formula, space group, case, functional, remark, calculated energy band gap [eV], lab value
ordered TlSe0.5S0.5, "Ima2, No. 46", -, rev-vdW-DF2, doubtful: the gap is so narrow that the bands may be crossed or inverted, 0.05, -
ordered Sr0.5Ca0.5F2, "R-3m, No. 166", "(11-20) surface, 7.9 Å slab", HSE06@PBE, -, 7.63, -
L12 TiZn3, -, "(111) surface, 13.4 Å slab", RPBE, -, 0.00, -
ordered WSe0.5Te1.5, "Pm, No. 6", "two-dimensional (2D) nanosheet, 2-layer", PBE+D3(BJ), -, 0.00, -
Ta2O5, "Cmmm, No. 65", "(010) surface, 19.5 Å slab", PBEsol, -, 0.92, bulk Ta2O5 (phase not stated): band gap 3.9 eV
ordered BiSbSe0.5Te2.5, "Cm, No. 8", "(010) surface, 4.3 Å slab", PBEsol, -, 1.18, -
zinc-blende BN, -, "(110) surface, 5.1 Å slab", PBE0@PBE, -, 4.73, "bulk BN (cubic, F-43m): band gap 6.1 eV"
LuF3, "P-3c1, No. 165", "(0001) surface, 3.4 Å slab", PBEsol, -, 6.05, -
SnPbO2, "P4/nmm, No. 129", "two-dimensional (2D) nanosheet, 3-layer", PBE, -, 1.02, -
MgRh, -, "(110)-cut slab, with a thickness of about 11 Å", PBE+SOC, -, 0.00, -
alpha-ZrSi, -, "(001) surface, 7.9 Å slab", r2SCAN, -, 0.00, "bulk ZrSi (B27, Pnma): band gap 0 eV (metallic, no gap)"
CaBe2As2, "P-3m1, No. 164", "(11-20) surface, 7.7 Å slab", GLLB-SC, -, 2.57, -